formula  system  method  remark  Zn 1s binding energy shift without final-state effects, relative to the Zn average in the defect-free film [eV]  Zn 1s BE shift (initial state only, same atom, defective minus pristine) [eV]
amorphous InGaZnO4 (cooled at 270 K/ps)  Zn atom (bonded to 4 O; 2.76 Å from the defect) at interstitial H (charge -1; as a hydroxyl; nearest metals Zn at 2.5 Å, In at 2.5 Å, In at 2.7 Å, Zn at 2.7 Å and Zn at 2.8 Å)  r2SCAN meta-GGA  not checked against measurements; a learned potential made the glass; the structure isn't a minimum in HSE06; it may ionize in a larger cell; metals trap two of the electrons, and in HSE06 such forms are almost never as stable as charge +1; includes a lasting rearrangement of the glass; without the cell's charged background, about 0.2 eV higher per unit of positive charge; with the core hole its sign may differ  -0.06  -0.12